At the r2SCAN meta-GGA level, the Ni4B3/In2AsP(110) interface shows an interface energy of 1.34 J/m2.
According to r2SCAN meta-GGA, the RhBi/Si(110) interface has an interface energy of -1.04 J/m2.
At the r2SCAN meta-GGA level, the TaMoN/β-Ga2O3(001) interface shows an interface energy of -1.76 J/m2.
At the r2SCAN meta-GGA level, V2AlC on β-Ga2O3(001) shows an interface energy of 0.01 J/m2.
According to r2SCAN meta-GGA, Ti2Ga3 on InAlP2(001) has an interface energy of 0.32 J/m2.
According to r2SCAN meta-GGA, the Sb/Ge(001) interface has an interface energy of 0.45 J/m2.
According to r2SCAN meta-GGA, Cr3B4 on β-Ga2O3(100) has an interface energy of 1.55 J/m2.
At the r2SCAN meta-GGA level, the V3Pt/AlGaN2(10-10) interface shows an interface energy of 1.36 J/m2.
At the r2SCAN meta-GGA level, the RhSn2/ZnO(000-1) interface shows an interface energy of 1.01 J/m2.
According to r2SCAN meta-GGA, the Hf2Si/Ge(110) interface has an interface energy of 0.63 J/m2.
At the r2SCAN meta-GGA level, the ZrGe/AlN(0001) interface shows an interface energy of 2.25 J/m2.
At the r2SCAN meta-GGA level, TiSi on Si(110), with segregated O shows an interface energy of 0.55 J/m2.
At the r2SCAN meta-GGA level, the LuSi/Si(111) interface, with S segregated at the interface shows an interface energy of 0.27 J/m2.
According to r2SCAN meta-GGA, the Ti2AlC/Si(110) interface has an interface energy of -0.20 J/m2.
According to r2SCAN meta-GGA, the ScB12/6H-SiC(0001) interface has an interface energy of 1.44 J/m2.
At the r2SCAN meta-GGA level, the YIn3/SiGe(110) interface shows an interface energy of 0.65 J/m2.
According to r2SCAN meta-GGA, Zr2Si on 4H-SiC(0001) has an interface energy of 1.50 J/m2.
According to r2SCAN meta-GGA, the Ta5B6/H-terminated diamond(001) interface has an interface energy of 3.13 J/m2.
According to r2SCAN meta-GGA, PtSi on Si(111), with segregated Ca has an interface energy of 0.36 J/m2.
At the r2SCAN meta-GGA level, Pb on H-terminated diamond(001) shows an interface energy of 0.69 J/m2.
According to r2SCAN meta-GGA, the Ni3Sb/ZnTe(001) interface has an interface energy of 0.36 J/m2.
At the r2SCAN meta-GGA level, the NbB2/AlGaN2(000-1) interface shows an interface energy of 0.27 J/m2.
At the r2SCAN meta-GGA level, the Sm/ZnTe(001) interface shows an interface energy of -2.66 J/m2.
At the r2SCAN meta-GGA level, the NiGa/BAs(110) interface shows an interface energy of 1.19 J/m2.